Computed values

* Na3MnIn3S8 in R-3m: r²SCAN energy offset ΔE to the next same-spin valence band 0.00 eV